Formula; Space group; Theory; Result
OsSr2CsO5; Immm, No. 71; r2SCAN; "electron effective mass along [100] 0.83 mₑ; electron effective mass along [001] 7.3 mₑ; electron effective mass me* along the b direction 14 mₑ"
Nb2Cs5S4Cl9; Immm, No. 71; r2SCAN+rVV10; electron effective mass along [100] 1.9 mₑ
RuIn2BiO8; Cmmm, No. 65; r2SCAN; "electron effective mass me* along the b direction 4.3 mₑ; electron effective mass along [100] 4.7 mₑ; electron effective mass along [001] 49 mₑ"
OsTlCl5; P-1, No. 2; r2SCAN+rVV10; "effective electron mass at 14° to the [10−1] direction 1.9 mₑ; me* at 14° from b 2.3 mₑ; effective electron mass at 22° to the [1−11] direction 28 mₑ"
AlInMnF6; P312, No. 149; r2SCAN+U; "effective mass of conduction electrons within the a–b plane 0.84 mₑ; electron effective mass along [001] 1.2 mₑ"
Mo2O3(PO4)2; P21/m; r2SCAN; "electron effective mass me* along the b direction 3.9 mₑ; me* at 17° from a 9.4 mₑ"
Ti3CaSr2O9; Pm, No. 6; r2SCAN; "conduction-band effective mass along the [101] axis 0.66 mₑ; electron effective mass me* along the b direction 0.87 mₑ; conduction-band effective mass along the [10−1] axis 3.8 mₑ"
MoHfPaO6; P-31c, No. 163; r2SCAN+U; "effective mass of conduction electrons within the a–b plane 22 mₑ; electron effective mass along [001] 33 mₑ"
Pa2AcLaO8; I-4m2, No. 119; r2SCAN; "effective mass of conduction electrons within the a–b plane 2.5 mₑ; electron effective mass along [001] 3.9 mₑ"
V7Sb3O24; P1, No. 1; r2SCAN+U; "me* at 7° from a 3.2 mₑ; effective electron mass at 23° to the [1−10] direction 15 mₑ"
bismuth disulfide; P21, No. 4; r2SCAN+rVV10; "electron effective mass me* along the b direction 0.16 mₑ; me* at 4° from a 0.41 mₑ; electron effective mass in a direction tilted 4 degrees from the perpendicular to the ab plane 0.45 mₑ"
TiGeSe3; Pnma, No. 62; r2SCAN+rVV10; "electron effective mass me* along the b direction 0.29 mₑ; electron effective mass along [100] 2.4 mₑ; electron effective mass along [001] 6.9 mₑ"
TiLiCsSe3; Cmcm, No. 63; r2SCAN+rVV10; "electron effective mass along [001] 0.38 mₑ; electron effective mass along [100] 0.83 mₑ; electron effective mass me* along the b direction 14 mₑ"
Pu3BaK2O12; P-1, No. 2; r2SCAN; "effective electron mass at 14° to the [1−10] direction 4.2 mₑ; effective electron mass at 18° to the [01−1] direction 16 mₑ"
CsRb2Mo3F12; R-3m; r2SCAN+U; "effective mass of conduction electrons within the a–b plane 1.8 mₑ; electron effective mass along [001] 36 mₑ"
TiCrCa2O6; P21/c, No. 14; r2SCAN+U; "effective mass mn* for electrons 4° away from the c axis 7.3 mₑ; electron effective mass me* along the b direction 16 mₑ; conduction-band effective mass 4° off the bc-plane normal 32 mₑ"
ZrBaGe3O9; P-6c2, No. 188; r2SCAN; "effective mass of conduction electrons within the a–b plane 0.54 mₑ; electron effective mass along [001] 0.44 mₑ"
Ca2LiBr5; Cmcm, No. 63; r2SCAN+rVV10; "electron effective mass me* along the b direction 1.1 mₑ; electron effective mass along [100] 1.2 mₑ; electron effective mass along [001] 2.1 mₑ"
MnCaCsBr5; C2/c, No. 15; r2SCAN+U+rVV10; "electron effective mass in a direction tilted 3 degrees from the perpendicular to the ab plane 1.9 mₑ; electron effective mass me* along the b direction 2.2 mₑ; me* at 3° from a 2.2 mₑ"
NiRb2Sb2; Cmcm, No. 63; r2SCAN+rVV10; "electron effective mass along [100] 0.10 mₑ; electron effective mass along [001] 0.85 mₑ; electron effective mass me* along the b direction 24 mₑ"
CuAgF5; P-1, No. 2; r2SCAN; "me* at 10° from a 1.3 mₑ; effective electron mass at 22° to the [110] direction 4.3 mₑ; electron effective mass in a direction tilted 15 degrees from the perpendicular to the ab plane 6.1 mₑ"
VCo3Se4; R3m, No. 160; r2SCAN; "effective mass of conduction electrons within the a–b plane 4.3 mₑ; electron effective mass along [001] 19 mₑ"
Sr2GeS4; Pnma, No. 62; r2SCAN+rVV10; "electron effective mass me* along the b direction 0.32 mₑ; electron effective mass along [001] 0.57 mₑ; electron effective mass along [100] 2.2 mₑ"
PuNa2GeS4; P2/m, No. 10; r2SCAN; "electron effective mass along [100] 22 mₑ; electron effective mass me* along the b direction 37 mₑ; effective electron mass along c* 42 mₑ"
β-germanium disulfide; -; r2SCAN+rVV10; "electron effective mass along [100] 0.35 mₑ; electron effective mass me* along the b direction 2.6 mₑ; electron effective mass along [001] 10 mₑ"
NiLa3SiS7; P1, No. 1; r2SCAN; "effective mass mn* for electrons 2° away from the c axis 7.7 mₑ; effective electron mass at 24° to the [11−1] direction 48 mₑ"
MnHg3S2F6; P-3m1, No. 164; r2SCAN+U+rVV10; "effective mass of conduction electrons within the a–b plane 0.67 mₑ; electron effective mass along [001] 0.91 mₑ"
Hg3GeO2F6; P-3m1; r2SCAN+rVV10; "effective mass of conduction electrons within the a–b plane 0.51 mₑ; electron effective mass along [001] 1.0 mₑ"
Mn2CaO4; Pnma, No. 62; r2SCAN+U; "electron effective mass along [100] 1.2 mₑ; electron effective mass me* along the b direction 1.5 mₑ"
Cs2Sr2NpO6; C2/m; r2SCAN; "conduction-band effective mass 8° off the bc-plane normal 14 mₑ; electron effective mass me* along the b direction 22 mₑ; effective mass mn* for electrons 8° away from the c axis 28 mₑ"
NiMn5O10B2; Pmc21, No. 26; r2SCAN+U; "electron effective mass me* along the b direction 1.4 mₑ; electron effective mass along [100] 9.0 mₑ"
RaSiAs2; I-42d, No. 122; r2SCAN+rVV10; "effective mass of conduction electrons within the a–b plane 0.37 mₑ; electron effective mass along [001] 0.70 mₑ"